Simulation summary

potassium chloride, (110) facet, 6.6 Å film by DFT-r2SCAN → mean distance to the nearest neighbour 3.098 Å, distance between the film's outermost nuclei 4.360 Å, shortest distance between two atoms 3.083 Å
Ba2Sn [Pnma, orthorhombic], (010) facet, 5.7 Å film by DFT-PBE → mean distance to the nearest neighbour 3.420 Å, distance between the film's outermost nuclei 3.280 Å, shortest distance between two atoms 3.420 Å
anti-rutile dititanium nitride, (100) facet, 9.9 Å film by DFT-PBE → mean distance to the nearest neighbour 2.053 Å, distance between the film's outermost nuclei 8.877 Å, shortest distance between two atoms 1.977 Å
ordered CdS0.5Se0.5 [P4/mmm, tetragonal], (110) facet, 5.5 Å film by DFT (LDA) → mean distance to the nearest neighbour 2.636 Å, distance between the film's outermost nuclei 3.217 Å, shortest distance between two atoms 2.556 Å
BPC2 [P2221, orthorhombic], (110) facet, 5.7 Å film by DFT-PBEsol → mean distance to the nearest neighbour 1.595 Å, distance between the film's outermost nuclei 4.936 Å, shortest distance between two atoms 1.482 Å
Zr2Ni [I4/mcm, tetragonal], (101) facet, 4.0 Å film by DFT-PBEsol → mean distance to the nearest neighbour 2.493 Å, distance between the film's outermost nuclei 2.460 Å, shortest distance between two atoms 2.423 Å
α-CdSO4 [Pmn21], (100) surface, 9.8 Å film by DFT-PBEsol → mean distance to the nearest neighbour 1.609 Å, distance between the film's outermost nuclei 8.883 Å, shortest distance between two atoms 1.472 Å
TiCrCN [R3m, rhombohedral], (11-20) facet, 4.4 Å film by DFT-PBEsol (remark: not the ground state) → mean distance to the nearest neighbour 1.944 Å, distance between the film's outermost nuclei 3.127 Å, shortest distance between two atoms 1.863 Å
Ge3SSeTe [Cm, monoclinic], (010) facet, 8.0 Å film by DFT-PBE → mean distance to the nearest neighbour 2.553 Å, distance between the film's outermost nuclei 6.662 Å, shortest distance between two atoms 2.343 Å
fcc indium, (001) facet, 7.2 Å film by DFT-PBE → mean distance to the nearest neighbour 3.345 Å, distance between the film's outermost nuclei 4.672 Å, shortest distance between two atoms 3.345 Å
LaPdGa3 [I-4m2, tetragonal], (100) facet, 8.5 Å film by DFT (LDA) → mean distance to the nearest neighbour 2.592 Å
WC-type niobium nitride, (11-20) facet, 5.9 Å film by DFT-PBEsol → mean distance to the nearest neighbour 2.104 Å, distance between the film's outermost nuclei 4.199 Å, shortest distance between two atoms 2.046 Å
monoclinic lithium sulfate, (001) facet, 8.0 Å film by DFT-PBE → mean distance to the nearest neighbour 1.609 Å, distance between the film's outermost nuclei 7.229 Å, shortest distance between two atoms 1.471 Å
molybdenum mononitride [P63/mmc, hexagonal], (10-10) facet, 12.4 Å film by DFT-PBE → mean distance to the nearest neighbour 2.132 Å, distance between the film's outermost nuclei 11.32 Å, shortest distance between two atoms 2.096 Å
Ga2NAs [P3m1, trigonal], (11-20) facet, 7.2 Å film by DFT-PBEsol → mean distance to the nearest neighbour 2.077 Å, distance between the film's outermost nuclei 6.727 Å, shortest distance between two atoms 1.833 Å
scheelite-type hafnium germanate, (001) facet, 7.9 Å film by DFT-PBE → mean distance to the nearest neighbour 1.858 Å, distance between the film's outermost nuclei 7.124 Å, shortest distance between two atoms 1.806 Å
Nb2CN [R-3m, rhombohedral], (10-10) facet, 4.5 Å film by DFT (LDA) → mean distance to the nearest neighbour 2.018 Å, distance between the film's outermost nuclei 3.554 Å, shortest distance between two atoms 1.968 Å
ordered Ge2.5Si1.5C [Cm, monoclinic], (010) facet, 5.5 Å film by DFT-PBE → mean distance to the nearest neighbour 2.090 Å, distance between the film's outermost nuclei 4.902 Å, shortest distance between two atoms 1.525 Å
carbon [R-3m, rhombohedral], 2D sheet, 4 layers by rev-vdW-DF2 → mean distance to the nearest neighbour 1.423 Å, height between the outermost atoms 10.44 Å, mean spacing of the layers 3.481 Å
manganese phosphorus trisulfide, 2D sheet by DFT-PBEsol (remark: not the ground state) → mean distance to the nearest neighbour 2.143 Å, height between the outermost atoms 3.200 Å, mean distance from S to its nearest neighbour 2.040 Å
LiAuSn2 [P-3m1, trigonal], (10-10) facet, 11.3 Å film by DFT-PBEsol → mean distance to the nearest neighbour 2.667 Å, distance between the film's outermost nuclei 9.042 Å, shortest distance between two atoms 2.606 Å
indium monotelluride [I4/mcm, tetragonal], (101) facet, 5.4 Å film by DFT-PBEsol → mean distance to the nearest neighbour 2.880 Å, distance between the film's outermost nuclei 3.494 Å, shortest distance between two atoms 2.795 Å
B27 titanium monosilicide, (010) facet, 5.4 Å film by DFT-PBEsol → mean distance to the nearest neighbour 2.437 Å, distance between the film's outermost nuclei 3.869 Å, shortest distance between two atoms 2.368 Å
ordered RuGe0.5Si0.5 [P21, monoclinic], (100) facet, 14.3 Å film by DFT-PBEsol → mean distance to the nearest neighbour 2.421 Å, distance between the film's outermost nuclei 12.78 Å, shortest distance between two atoms 2.371 Å